r²SCAN+rVV10 predicts that trigonal Pb2Bi2Po2S3 (P-3m1) has an energy of formation of -0.45 eV per atom.
vdW-DF3-opt2 predicts that monoclinic BiInS (C2/m) has an energy of formation of -0.33 eV per atom.
GGA-PBEsol gives cubic TbZn (Pm-3m) an energy of formation of -0.34 eV per atom.
r²SCAN+rVV10 predicts that tetragonal CuMg2GaS4 (I-42m) has an energy of formation of -1.15 eV per atom.
r²SCAN+rVV10 predicts that trigonal InSiS3 (P-31m) has an energy of formation of -0.73 eV per atom.
r²SCAN+U predicts that RbMnF4·H2O (C2/c) has an energy of formation of -2.34 eV per atom.
HSE06 gives Ba2CeMnO5 (Pnma) an energy of formation of -2.79 eV per atom.
r²SCAN predicts that cubic TiPdGe (F-43m) has an energy of formation of -0.68 eV per atom.
r²SCAN predicts that hexagonal CaCuP (P63/mmc) has an energy of formation of -1.00 eV per atom.
r²SCAN gives LiFe6Ge4 (R-3m) an energy of formation of -0.11 eV per atom.
r²SCAN gives β-NaFeO2-type lithium thiogallate an energy of formation of -1.19 eV per atom.
HSE06 gives orthorhombic Cs4Co3F10 (Cmce) an energy of formation of -2.69 eV per atom.
r²SCAN gives rhombohedral Co2Ni6Cu3 (R-3m) an energy of formation of 0.02 eV per atom.
r²SCAN predicts that Heusler Pd2MnGe (Fm-3m) has an energy of formation of -0.42 eV per atom.
r²SCAN+U predicts that tetragonal Ba2MnO4 (I4/mmm) has an energy of formation of -2.62 eV per atom.
r²SCANh predicts that LaRhTe (P63/mmc) has an energy of formation of -1.39 eV per atom.